Relaxed structures from a DFT study of interstitial H at the Cd core of the 30° Shockley partial in CdTe (F-43m)

They can include metastable forms and reference structures, such as a clean host or a free molecule. Learned potentials proposed many of the starting structures, and made any amorphous part.

The defect in the perfect supercell (Cd288HTe288, charge +1), relaxed in r2SCAN:
577
Lattice="24.0947 -22.7167 0 24.0947 22.7167 0 0 0 18.5481" pbc="T T T"
Te 24.093 -19.874 0
Cd 26.772 -18.931 0
Te 18.74 -16.086 0
Te 26.767 -16.092 0.001
Cd 29.442 -15.15 0.002
Cd 21.417 -15.141 0
Te 13.386 -12.302 -0.001
Te 21.415 -12.303 0
Te 29.439 -12.31 0.001
Cd 16.063 -11.355 -0.001
Cd 24.09 -11.358 0.001
Cd 32.111 -11.372 0.007
Te 16.062 -8.517 -0.001
Te 24.09 -8.519 0
Te 32.086 -8.529 0.008
Cd 10.712 -7.571 -0.001
Cd 18.738 -7.571 0
Cd 26.763 -7.571 0.002
Cd 34.734 -7.571 0.037
Te 10.709 -4.732 -0.001
Te 18.739 -4.732 0
Te 26.767 -4.733 0.001
Te 34.803 -4.733 0.005
Te 42.849 -4.713 0.023
Cd 5.359 -3.785 -0.001
Cd 13.386 -3.787 -0.001
Cd 21.416 -3.787 0
Cd 29.438 -3.783 0.005
Cd 37.457 -3.722 0.036
Te 5.353 -0.947 0
Te 13.385 -0.946 0
Te 21.418 -0.947 0
Te 29.448 -0.945 0.001
Te 37.477 -0.907 0.006
Te 45.515 -0.939 0.001
Cd 0.007 0.006 0
Cd 8.031 -0.003 0
Cd 16.062 -0.005 0
Cd 24.094 -0.002 0
Cd 32.12 0.008 0.005
Cd 40.166 0.017 0.005
Te 8.028 2.837 0
Te 16.063 2.838 0.001
Te 24.097 2.838 -0.001
Te 32.127 2.843 0
Te 40.159 2.849 0
Cd 10.704 3.776 0.001
Cd 18.742 3.774 0.001
Cd 26.774 3.784 -0.001
Cd 34.801 3.794 0.001
Cd 42.838 3.795 0.001
Te 10.701 6.62 0.002
Te 18.747 6.618 0.005
Te 26.776 6.624 -0.002
Te 34.804 6.63 -0.001
Cd 13.38 7.539 0.006
Cd 21.425 7.562 -0.001
Cd 29.453 7.572 -0.001
Cd 37.481 7.577 -0.001
Te 13.371 10.391 0.026
Te 21.425 10.407 0
Cd 16.039 11.303 0.013
Cd 24.107 11.354 -0.002
Cd 32.13 11.36 -0.002
Te 24.104 14.195 0.004
Te 32.129 14.199 -0.002
Cd 26.785 15.146 -0.001
Cd 18.783 15.184 0.005
Te 26.774 17.984 -0.001
Cd 21.445 18.946 0.005
Te 16.101 14.169 0.061
Cd 22.758 -18.927 2.319
Te 22.754 -16.09 2.319
Te 30.783 -16.093 2.32
Cd 17.402 -15.139 2.319
Cd 25.43 -15.145 2.32
Te 17.401 -12.302 2.318
Te 25.428 -12.306 2.319
Te 33.456 -12.309 2.324
Cd 12.049 -11.355 2.317
Cd 20.077 -11.356 2.319
Cd 28.101 -11.36 2.321
Cd 36.122 -11.358 2.343
Te 12.049 -8.517 2.317
Te 20.076 -8.518 2.318
Te 28.097 -8.521 2.322
Te 36.14 -8.516 2.319
Cd 14.725 -7.571 2.318
Cd 22.752 -7.572 2.319
Cd 30.765 -7.569 2.334
Te 6.694 -4.732 2.317
Te 14.724 -4.731 2.318
Te 22.754 -4.733 2.319
Te 30.784 -4.732 2.321
Te 38.816 -4.732 2.319
Cd 9.372 -3.787 2.318
Cd 17.401 -3.788 2.318
Cd 25.428 -3.786 2.321
Cd 33.454 -3.779 2.327
Cd 41.489 -3.769 2.339
Te 1.339 -0.945 2.318
Te 9.369 -0.947 2.318
Te 17.401 -0.947 2.318
Te 25.433 -0.947 2.318
Te 33.463 -0.944 2.32
Te 41.497 -0.938 2.322
Cd 4.018 0.001 2.319
Cd 12.046 -0.004 2.319
Cd 20.079 -0.006 2.319
Cd 28.108 0.001 2.32
Cd 36.132 0.02 2.333
Cd 44.179 0.008 2.321
Te 4.014 2.839 2.319
Te 12.046 2.838 2.319
Te 20.082 2.836 2.318
Te 28.112 2.839 2.318
Te 44.174 2.844 2.319
Te 36.141 2.852 2.321
Cd 6.691 3.782 2.32
Cd 14.724 3.774 2.321
Cd 22.759 3.78 2.318
Cd 30.788 3.789 2.319
Cd 38.819 3.795 2.32
Te 14.726 6.619 2.324
Te 22.761 6.622 2.317
Te 30.79 6.626 2.317
Te 38.82 6.631 2.318
Cd 9.363 7.564 2.323
Cd 17.403 7.557 2.322
Cd 25.44 7.568 2.317
Cd 33.466 7.576 2.318
Te 17.409 10.404 2.321
Te 25.439 10.409 2.316
Te 33.467 10.414 2.317
Cd 20.089 11.351 2.317
Cd 28.118 11.358 2.316
Te 20.087 14.194 2.315
Te 28.116 14.197 2.316
Cd 22.77 15.147 2.32
Cd 30.794 15.146 2.317
Te 22.763 17.984 2.322
Cd 25.444 18.934 2.32
Cd 38.818 -7.57 2.378
Te 24.094 -19.875 4.637
Cd 26.771 -18.93 4.637
Te 18.74 -16.088 4.637
Te 26.769 -16.091 4.638
Cd 21.417 -15.142 4.637
Cd 29.444 -15.147 4.638
Te 13.386 -12.302 4.636
Te 21.415 -12.304 4.637
Te 29.442 -12.307 4.639
Cd 16.063 -11.355 4.637
Cd 24.09 -11.358 4.638
Cd 32.113 -11.361 4.641
Te 16.062 -8.517 4.637
Te 24.088 -8.519 4.638
Te 32.121 -8.521 4.64
Cd 10.713 -7.571 4.636
Cd 18.738 -7.572 4.637
Cd 26.761 -7.571 4.641
Cd 34.79 -7.568 4.64
Te 10.709 -4.732 4.636
Te 18.739 -4.732 4.637
Te 26.769 -4.733 4.638
Te 34.802 -4.732 4.639
Te 42.84 -4.73 4.64
Cd 5.36 -3.785 4.636
Cd 13.386 -3.787 4.637
Cd 21.415 -3.789 4.637
Cd 29.442 -3.783 4.64
Cd 37.472 -3.775 4.64
Te 5.354 -0.946 4.637
Te 13.385 -0.947 4.637
Te 21.418 -0.949 4.636
Te 29.448 -0.946 4.638
Te 37.481 -0.941 4.639
Te 45.514 -0.943 4.638
Cd 0.005 0.004 4.637
Cd 8.032 -0.002 4.637
Cd 16.063 -0.006 4.637
Cd 24.094 -0.003 4.637
Cd 32.121 0.004 4.639
Cd 40.156 0.013 4.64
Te 8.029 2.838 4.637
Te 16.064 2.836 4.638
Te 24.098 2.837 4.635
Te 32.127 2.841 4.637
Te 40.158 2.846 4.637
Cd 10.706 3.779 4.638
Cd 18.742 3.776 4.636
Cd 26.774 3.784 4.636
Cd 34.8 3.796 4.64
Cd 42.836 3.793 4.638
Te 10.706 6.622 4.639
Te 18.746 6.619 4.636
Te 26.776 6.623 4.635
Te 34.804 6.632 4.637
Cd 13.381 7.561 4.639
Cd 21.424 7.565 4.634
Cd 29.453 7.572 4.636
Cd 37.481 7.578 4.637
Te 13.384 10.407 4.643
Te 21.424 10.408 4.633
Te 29.454 10.411 4.634
Cd 16.06 11.342 4.636
Cd 24.104 11.355 4.633
Cd 32.131 11.36 4.635
Te 24.103 14.195 4.633
Te 32.13 14.199 4.635
Cd 26.783 15.145 4.634
Cd 18.755 15.153 4.632
Te 26.776 17.984 4.637
Cd 21.426 18.939 4.637
Te 16.081 14.185 4.653
Cd 38.804 -7.561 6.935
Te 17.411 10.401 6.947
Te 25.441 10.408 6.949
Cd 20.088 11.352 6.95
Te 20.093 14.193 6.943
Te 28.12 14.197 6.949
Cd 22.772 15.147 6.95
Cd 22.757 -18.927 6.955
Te 22.754 -16.089 6.955
Te 30.784 -16.093 6.956
Cd 17.402 -15.14 6.955
Cd 25.431 -15.144 6.956
Te 17.401 -12.302 6.955
Te 25.429 -12.305 6.956
Te 33.46 -12.308 6.956
Cd 12.049 -11.356 6.955
Cd 20.077 -11.356 6.956
Cd 28.103 -11.359 6.957
Cd 36.13 -11.362 6.954
Te 12.048 -8.517 6.955
Te 20.076 -8.518 6.956
Te 28.105 -8.52 6.957
Te 36.138 -8.521 6.955
Cd 14.725 -7.571 6.955
Cd 22.751 -7.572 6.957
Cd 30.776 -7.57 6.956
Te 6.695 -4.732 6.955
Te 14.724 -4.732 6.955
Te 22.754 -4.733 6.956
Te 30.785 -4.732 6.957
Te 38.82 -4.727 6.955
Cd 9.373 -3.786 6.955
Cd 17.401 -3.788 6.956
Cd 25.428 -3.786 6.956
Cd 33.457 -3.78 6.955
Cd 41.497 -3.774 6.951
Te 1.34 -0.945 6.955
Te 9.369 -0.946 6.955
Te 17.401 -0.948 6.956
Te 25.433 -0.947 6.956
Te 33.464 -0.944 6.956
Te 41.498 -0.941 6.955
Cd 4.018 0.001 6.955
Cd 12.047 -0.004 6.955
Cd 20.079 -0.008 6.955
Cd 28.108 0.001 6.956
Cd 36.136 0.011 6.954
Cd 44.178 0.008 6.954
Te 4.014 2.84 6.955
Te 12.046 2.838 6.956
Te 20.083 2.833 6.952
Te 28.112 2.839 6.955
Te 36.142 2.845 6.956
Te 44.174 2.843 6.955
Cd 6.691 3.783 6.955
Cd 14.723 3.776 6.955
Cd 22.759 3.779 6.953
Cd 30.787 3.789 6.955
Cd 38.818 3.794 6.956
Te 14.726 6.62 6.954
Te 22.762 6.62 6.95
Te 30.79 6.627 6.955
Te 38.819 6.63 6.955
Cd 9.364 7.566 6.956
Cd 17.404 7.557 6.952
Cd 25.44 7.568 6.952
Cd 33.466 7.577 6.956
Te 33.466 10.414 6.955
Cd 28.119 11.358 6.952
Cd 30.797 15.146 6.953
Te 22.762 17.984 6.952
Cd 25.443 18.934 6.954
Te 16.084 14.183 9.23
Cd 18.76 15.162 9.246
Te 24.094 -19.875 9.274
Cd 26.772 -18.93 9.273
Te 18.74 -16.088 9.274
Te 26.769 -16.091 9.274
Cd 21.417 -15.141 9.274
Cd 29.444 -15.147 9.273
Te 13.386 -12.303 9.274
Te 21.415 -12.303 9.274
Te 29.444 -12.307 9.275
Cd 16.063 -11.356 9.274
Cd 24.091 -11.358 9.274
Cd 32.116 -11.363 9.271
Te 16.062 -8.518 9.274
Te 24.091 -8.519 9.275
Te 32.115 -8.522 9.275
Cd 10.712 -7.571 9.274
Cd 18.738 -7.572 9.274
Cd 26.765 -7.572 9.274
Cd 34.779 -7.567 9.258
Te 10.709 -4.732 9.274
Te 18.739 -4.732 9.274
Te 26.768 -4.733 9.275
Te 34.801 -4.731 9.275
Te 42.844 -4.726 9.266
Cd 5.36 -3.784 9.273
Cd 13.386 -3.787 9.274
Cd 21.415 -3.788 9.275
Cd 29.44 -3.783 9.272
Cd 37.468 -3.763 9.258
Te 5.354 -0.946 9.274
Te 13.385 -0.947 9.274
Te 21.418 -0.948 9.275
Te 29.448 -0.946 9.274
Te 37.48 -0.934 9.274
Te 45.515 -0.942 9.273
Cd 0.006 0.005 9.273
Cd 8.032 -0.002 9.274
Cd 16.062 -0.006 9.274
Cd 24.094 -0.002 9.274
Cd 32.12 0.007 9.271
Cd 40.159 0.011 9.27
Te 8.029 2.839 9.274
Te 16.063 2.837 9.274
Te 24.097 2.838 9.273
Te 32.127 2.843 9.274
Te 40.159 2.845 9.274
Cd 10.706 3.779 9.274
Cd 18.743 3.769 9.27
Cd 26.773 3.784 9.273
Cd 34.802 3.792 9.273
Cd 42.837 3.793 9.273
Te 10.705 6.622 9.274
Te 18.75 6.612 9.264
Te 26.775 6.624 9.272
Te 34.804 6.629 9.274
Cd 13.382 7.553 9.27
Cd 21.427 7.56 9.268
Cd 29.452 7.573 9.273
Cd 37.481 7.577 9.274
Te 13.383 10.401 9.269
Te 21.43 10.403 9.262
Te 29.452 10.412 9.271
Cd 16.054 11.334 9.251
Cd 24.11 11.354 9.268
Cd 32.13 11.361 9.273
Te 24.116 14.194 9.259
Te 32.129 14.199 9.273
Cd 26.793 15.147 9.267
Te 26.776 17.985 9.273
Cd 21.435 18.94 9.268
Cd 38.728 -7.504 11.415
Te 20.126 14.183 11.544
Cd 22.758 -18.926 11.592
Te 22.754 -16.089 11.592
Te 30.783 -16.093 11.592
Cd 17.402 -15.14 11.592
Cd 25.431 -15.144 11.592
Te 17.401 -12.303 11.592
Te 25.43 -12.305 11.593
Te 33.458 -12.309 11.592
Cd 12.049 -11.356 11.592
Cd 20.077 -11.357 11.592
Cd 28.104 -11.36 11.592
Te 12.048 -8.517 11.592
Te 20.076 -8.518 11.593
Te 28.103 -8.52 11.594
Te 36.117 -8.528 11.59
Cd 14.725 -7.571 11.592
Cd 22.751 -7.572 11.592
Cd 30.772 -7.57 11.59
Te 6.694 -4.732 11.592
Te 14.724 -4.732 11.592
Te 22.754 -4.733 11.593
Te 30.779 -4.733 11.593
Te 38.82 -4.703 11.59
Cd 9.372 -3.786 11.592
Cd 17.401 -3.787 11.593
Cd 25.428 -3.786 11.593
Cd 33.443 -3.771 11.577
Cd 41.511 -3.768 11.572
Te 1.34 -0.944 11.592
Te 9.369 -0.946 11.592
Te 17.401 -0.947 11.593
Te 25.433 -0.947 11.593
Te 33.462 -0.939 11.592
Te 41.498 -0.939 11.591
Cd 4.019 0.001 11.592
Cd 12.047 -0.004 11.592
Cd 20.079 -0.005 11.593
Cd 28.107 0.001 11.592
Cd 36.136 0.013 11.59
Cd 44.18 0.009 11.589
Te 4.014 2.84 11.592
Te 12.046 2.838 11.592
Te 20.081 2.836 11.592
Te 28.111 2.84 11.592
Te 36.142 2.846 11.593
Te 44.174 2.844 11.592
Cd 6.691 3.783 11.592
Cd 14.723 3.776 11.592
Cd 22.759 3.779 11.591
Cd 30.787 3.789 11.592
Cd 38.82 3.793 11.591
Te 14.724 6.622 11.592
Te 22.761 6.621 11.589
Te 30.789 6.627 11.591
Te 38.819 6.629 11.592
Cd 17.41 7.53 11.581
Cd 9.363 7.563 11.59
Cd 25.44 7.568 11.591
Cd 33.466 7.576 11.591
Te 17.425 10.384 11.557
Te 25.44 10.409 11.588
Te 33.466 10.414 11.591
Cd 12.034 11.34 11.573
Cd 20.111 11.334 11.588
Cd 28.119 11.358 11.59
Te 28.116 14.198 11.591
Cd 30.795 15.146 11.592
Cd 22.808 15.152 11.577
Te 22.761 17.987 11.591
Cd 25.444 18.936 11.591
Te 16.269 14.059 13.562
Te 24.094 -19.873 13.911
Cd 26.772 -18.929 13.911
Te 18.739 -16.089 13.911
Te 26.769 -16.09 13.911
Cd 21.416 -15.142 13.911
Cd 29.444 -15.148 13.911
Te 13.386 -12.302 13.91
Te 21.415 -12.304 13.911
Te 29.444 -12.306 13.912
Cd 16.063 -11.356 13.91
Cd 24.09 -11.358 13.911
Cd 32.115 -11.364 13.909
Te 16.062 -8.517 13.911
Te 24.089 -8.519 13.911
Te 32.115 -8.522 13.912
Cd 10.711 -7.571 13.91
Cd 18.738 -7.571 13.911
Cd 26.762 -7.571 13.911
Cd 34.764 -7.532 13.881
Te 10.709 -4.731 13.911
Te 18.739 -4.732 13.911
Te 26.768 -4.733 13.912
Te 34.775 -4.713 13.914
Te 42.84 -4.708 13.908
Cd 5.359 -3.785 13.91
Cd 13.386 -3.787 13.911
Cd 21.415 -3.787 13.911
Cd 29.439 -3.781 13.911
Cd 37.431 -3.766 13.885
Te 5.354 -0.946 13.911
Te 13.385 -0.946 13.911
Te 21.418 -0.947 13.911
Te 29.447 -0.945 13.911
Te 37.48 -0.938 13.911
Te 45.515 -0.936 13.911
Cd 0.009 0.007 13.91
Cd 8.032 -0.003 13.911
Cd 16.062 -0.005 13.911
Cd 24.094 -0.002 13.911
Cd 32.119 0.007 13.911
Cd 40.16 0.011 13.909
Te 8.028 2.838 13.911
Te 16.063 2.838 13.911
Te 24.097 2.838 13.91
Te 32.126 2.843 13.911
Te 40.158 2.843 13.911
Cd 10.705 3.776 13.911
Cd 18.742 3.775 13.911
Cd 26.773 3.784 13.911
Cd 34.801 3.795 13.91
Cd 42.837 3.792 13.91
Te 10.699 6.62 13.912
Te 18.744 6.621 13.911
Te 26.775 6.624 13.909
Te 34.804 6.63 13.91
Cd 13.375 7.542 13.911
Cd 21.427 7.555 13.909
Cd 29.453 7.572 13.91
Cd 37.481 7.577 13.91
Te 13.36 10.399 13.912
Te 21.432 10.402 13.908
Te 29.452 10.411 13.909
Cd 16.067 11.149 13.907
Cd 24.115 11.355 13.908
Cd 32.13 11.36 13.91
Te 24.103 14.196 13.91
Te 32.128 14.199 13.91
Cd 26.785 15.146 13.909
Cd 18.951 15.207 13.888
Te 26.774 17.984 13.91
Cd 21.442 18.951 13.91
H 39.602 -8.061 14.928
Cd 22.758 -18.927 16.229
Te 22.754 -16.089 16.229
Te 30.781 -16.094 16.23
Cd 17.402 -15.14 16.229
Cd 25.43 -15.145 16.23
Te 17.401 -12.302 16.229
Te 25.429 -12.305 16.23
Te 33.453 -12.311 16.232
Cd 12.049 -11.356 16.228
Cd 20.077 -11.356 16.229
Cd 28.102 -11.36 16.23
Te 36.054 -8.55 16.232
Te 12.048 -8.517 16.229
Te 20.076 -8.518 16.229
Te 28.1 -8.521 16.23
Cd 14.725 -7.571 16.229
Cd 22.751 -7.572 16.23
Cd 30.768 -7.567 16.227
Te 6.694 -4.732 16.229
Te 14.724 -4.731 16.229
Te 22.754 -4.733 16.23
Te 30.779 -4.731 16.233
Te 38.818 -4.651 16.233
Cd 9.372 -3.787 16.229
Cd 17.401 -3.787 16.229
Cd 25.428 -3.786 16.231
Te 1.339 -0.945 16.229
Te 9.369 -0.946 16.229
Te 17.401 -0.946 16.229
Te 25.433 -0.947 16.23
Te 33.461 -0.939 16.232
Te 41.497 -0.94 16.23
Cd 4.018 0 16.229
Cd 12.047 -0.004 16.23
Cd 20.078 -0.005 16.23
Cd 28.107 0.001 16.231
Cd 36.131 0.016 16.226
Cd 44.18 0.011 16.232
Te 4.013 2.839 16.229
Te 12.045 2.838 16.23
Te 20.081 2.837 16.229
Te 28.112 2.84 16.229
Te 36.142 2.849 16.228
Te 44.173 2.845 16.23
Cd 6.69 3.781 16.23
Cd 14.723 3.775 16.23
Cd 22.759 3.779 16.229
Cd 30.787 3.789 16.23
Cd 38.82 3.794 16.229
Te 14.725 6.622 16.23
Te 22.761 6.621 16.229
Te 30.79 6.627 16.228
Te 38.819 6.63 16.229
Cd 17.408 7.541 16.236
Cd 9.36 7.559 16.233
Cd 25.44 7.568 16.228
Cd 33.466 7.576 16.229
Te 25.44 10.409 16.228
Te 33.466 10.414 16.228
Cd 20.107 11.34 16.224
Cd 28.119 11.358 16.228
Te 20.098 14.189 16.243
Te 28.115 14.197 16.228
Cd 22.788 15.149 16.235
Cd 30.794 15.146 16.229
Te 22.759 17.985 16.229
Cd 25.443 18.934 16.229
Cd 33.443 -3.771 16.25
Cd 41.546 -3.768 16.254
Te 17.418 10.398 16.251
Cd 12.041 11.3 16.259
Cd 38.459 -7.328 16.833
Te 29.453 10.411 18.546
